First-principles data

Crystal; Space group; System; Theory; Remark; Result
isolated neutral Mo–In atom pair; -; lowest electronic state found, classical scattering by the repulsive part of the potential, by centre-of-mass energy; scalar-relativistic Hartree-Fock; not checked against measurements; "diffusion cross section at 100 eV 5.42 Å²; diffusion cross section at 300 eV 3.31 Å²; diffusion cross section at 1000 eV 1.86 Å²; diffusion cross section at 3000 eV 1.01 Å²"
Σ13[001](510) symmetrical tilt grain boundary in body-centered cubic tantalum; -; -; RPBE; the same calculation in r2SCAN missed its lab check; grain-boundary energy, γ_GB 1.279 J/m^2
polar orthorhombic (Pca21) Hf0.5Zr0.5O2 with La on 6.25% of the cation sites and compensating vacancies on 1.56% of the O sites; -; clamped to the polar phase's (111) plane at -3% biaxial strain, in its own lowest orientation, one quasi-random Hf15Zr15La2O63 cell; r²SCAN+rVV10; -; "average effective coordination number of La 7.0; mean La bond length 2.392 angstrom; average effective coordination number of Hf 6.6; mean Hf bond length 2.111 angstrom; average effective coordination number of Zr 6.5; mean Zr bond length 2.118 angstrom"
In2O3 (bulk); Ia-3; etch reaction 1/2 In2O3(s) + 3 Hhfac(g) → In(hfac)3(g) + 1.5 H2O(g); r²SCAN+rVV10; -; overall reaction energy per atom removed -0.24 eV
bond-breaking step CH3C(C)CHC(C)CH3* → CH3C(C)CHC(C)CH2* + H* on oxygen-precovered ruthenium (0001), 3.9 O nm⁻²; -; 1.02 nm² cell; RPBE//rev-vdW-DF2; the layer rearranges into a higher form than its reference, and a lower one may exist; "forward barrier E_a,fwd, referenced to the adsorbed reactant 1.25 eV; activation energy of the reverse reaction from the separately adsorbed products 0.48 eV; transition-state destabilisation relative to the clean surface, both energies referenced to the gas (positive = less stable) 0.88 eV"
N-adsorbed Cu(110) (θ = 11.2 N/nm², initially adsorbate-free surface); -; removal of one surface atom as Cu(g), 0.72 nm² cell; rev-vdW-DF2//r²SCAN+rVV10; "not checked against measurements; a rebuilt layer, which a real surface needn't reach; an upper bound"; energy cost of removal at the easiest site found, with any ligands abstracted from the surface 3.79 eV
HCl + Si(OH)(NH2)2(NHSiH3) reaction yielding SiH3(NH2) + SiCl(OH)(NH2)2 in water; -; undissociated molecules at 1 mol/L in pure water, no explicit solvent; ωB97M-V/C-PCM//B3LYP-D4; checked against only a few measurements; G(products) − G(reactants) at 25 °C -37.7 kJ/mol
gas-phase ion-pair formation e⁻ + MgCpBr → MgCp⁺ + Br⁻ + e⁻; -; -; B2GP-PLYP-D3(BJ)//ωB97X-D3(BJ); not checked against measurements; thermochemical threshold at 0 K 7.60 eV
molecule of O2 occupying an interstice in an amorphous oxide of Ga and Zn in the atomic ratio 5:1; -; at a site beside a void where it rests at charge 0 as a triplet O2 molecule, with O bonded to no metal, and O bonded to no metal; HSE06 (relaxed in HSE06); "a learned potential made the glass; not checked against measurements, and a related check on crystals missed; one site in one model"; effective electron–electron correlation energy U 0.47 eV
Al-substituted polar orthorhombic Hf0.5Zr0.5O2 with Al on 6.25% of cation sites, having compensating vacancies on 1.56% and uncompensated vacancies on 1.56% of its O sites; -; stress-free, one quasi-random Hf15Zr15Al2O62 cell; r2SCAN; not checked against measurements; "VRH bulk modulus 195 GPa; VRH shear modulus 90 GPa"
zinc- and silicon-codoped wurtzite AlN, with 4.17% and 4.17% of cation sites occupied, respectively; -; stress-free, one quasi-random Al44Zn2Si2N48 cell; r²SCAN+rVV10; this method missed its lab check; electromechanical coupling factor kt² 6.2 %
hexagonal Mo1 P1; No. 187; unsupported (0001) film with a thickness of 0.8 nm, made, 5 atomic layers, both faces Mo-terminated, with 5.5 O atoms/nm² adsorbed in an ordered layer on the top face; r2SCAN; "not checked against measurements; for the clean film: magnetic here, unlike the bulk, perhaps spuriously"; adsorption energy per O atom relative to ½ O2 (negative = bound, no ZPE) -4.34 eV
a free-standing (010) film of 6 cation layers cut from polar orthorhombic (Pca21) HfO2; -; polar axis c, with 3 H2O taken up on each face per 26 Å² cell; r²SCAN+rVV10; "not checked against measurements; some molecules are loosely bound and turn easily; sensitive to the arrangement of H"; "abs. face-to-face vacuum-level offset 0.04 eV; ionization energy shift with respect to the bare film (referenced to the bulk band edge, average of both faces) -1.41 eV"
O diffusion along the Σ3(111)[1-10] symmetric tilt GB in fcc Rh; -; -; RPBE; the same calculation in r2SCAN missed its lab check; "energy of substitutional O above the most favourable O configuration there 0.13 eV; energy difference between interstitial O and the most stable state of O there 0.00 eV"
Si(100)-2×1:H, with a single H on every dimer atom; -; "reaction Si-H* + MoO2Cl2 → Si-Cl* + MoHO2Cl at a full inhibitor layer of butylphosphonic acid (bound by BuPO3H2 + H* → PC4H10O3* + H2; 5.1 per nm²), less one molecule per cell,, 1.18 nm² cell"; optB88-vdW//r²SCAN+rVV10; "not checked against measurements; from a constrained structure, not a true saddle"; "transition-state energy relative to the separated reactants 0.66 eV; transition-state energy relative to the adsorbed state 1.64 eV; shift of the transition-state energy by the inhibitor, inhibited less uninhibited surface, each at its best site 0.20 eV"
cleavage of the CI–Cl bond in gas-phase CClI; -; -; B2GP-PLYP-D3(BJ)//ωB97X-D3(BJ); not checked against measurements; bond dissociation energy at 0 K 3.32 eV
hexagonal C1 Si1; No. 186; Si-site Cu impurity at the basal 30° Shockley partial dislocation with C core, 4H polytype, Burgers vector 1/3⟨1-100⟩, line along ⟨11-20⟩, glide plane (0001), core structure: glide set, with its core atoms paired along the line, one defect per 12.3 Å of line; HSE06 on r²SCAN geometries; not checked against measurements; "thermodynamically stable defect charge state at the core, midgap Fermi level -1 e; most stable charge state in the bulk with the Fermi level at mid-gap -1 e; charge transition level ε(0/-1) at the dislocation core, relative to the bulk VBM 1.12 eV; bulk defect level (+1/0) above E_v 0.05 eV; bulk defect level (0/-1) above E_v 1.23 eV; bulk defect level (-1/-2) above E_v 1.87 eV"
gas-phase dissociative ionization e⁻ + InMe(NEtMe) → In(NEtMe) + CH3⁺ + 2 e⁻; -; -; ωB97M-V//ωB97X-D3(BJ); not checked against measurements; thermochemical threshold at 0 K 10.56 eV
amorphous In-Ga-Zn oxide (In:Ga:Zn = 1:1:4); -; "O atom (neighbours Zn at 1.89 Å (which has 3 O), Zn at 2.05 Å (5 O), Zn at 2.06 Å (4 O), Zn at 2.15 Å (4 O); 2.86 Å from the defect) at an O vacancy (charge 0; the missing O was bonded to 4 Zn; nearest metals Zn at 1.7 Å, Zn at 1.8 Å, Zn at 2.0 Å, Zn at 2.1 Å and Zn at 2.8 Å)"; r2SCAN; "not checked against measurements; a learned potential made the glass; with the core hole its sign may differ"; "initial-state ΔBE(O 1s) vs. the O mean in the defect-free film 0.43 eV; O 1s binding energy shift without final-state effects, relative to the same atom in the absence of the defect 0.19 eV"
missing oxygen atom in amorphous In-Ga-Zn oxide with In, Ga and Zn in the atomic ratio 5:1:6; -; 162-atom sample no. 4, Fermi level at the conduction band minimum, against ½O2; r2SCAN; "a learned potential made the glass; not checked against measurements; corrected for the glass's own relaxation"; min. E_f over sites (charge state +2) 1.91 eV
pseudomorphic Al0.25Ga0.75As on GaAs(001); -; "Ga atom (bonded to 4 As at 2.45 Å; 2.1 Å into the GaAs from the interface) in a stack"; HSE06; "one small model of the interface; the alloy is an ordered stand-in"; ground-state intrinsic atomic orbital (IAO) charge on the gallium atom 0.08 e
N dopant at the O site of amorphous In-Zn-O with cation ratio In:Zn = 2:1; -; at an O site originally bonded to Zn at 1.90 Å, In at 2.05 Å, In at 2.08 Å; HSE06; "a learned potential made the glass; not checked against measurements, and a related check on crystals missed; a single hole may be bound too weakly; one site in one model; includes a lasting rearrangement of the glass"; effective electron–electron correlation energy U -0.29 eV
amorphous Ni5Al3; -; melt-quenched, atoms at rest; r²SCAN + Kubo-Greenwood on PBEsol geometries; "this method missed its lab check on glasses; a learned potential made the glass"; residual resistivity ρ_0 90.3 μΩ·cm
alpha-quartz SiO2; -; Vac_O-Hf_Si associate, charge -1, spin 1/2, about C1 symmetry, nucleus: Si with 4 O at 1.58 to 1.63 Å, 3.23 Å from the atom with the most spin; DD-PBE0 on HSE06 geometries; a lower, rearranged state exists; Voronoi spin population of the atom 0.009 electrons